At the TPSS level, C-site B (site 2 of 2) in Pb₃C₂Ge (P3m1, no. 156) (25% B) shows a density of states within about 0.4 eV of the Fermi level of 0.244 states/eV per atom.

According to PBE+D3(BJ), a two-dimensional crystal of ZrTaS₄ (P2/m, no. 10) (1 layer) has a density of states within about 0.2 eV of the Fermi level of 0.355 states/eV per atom.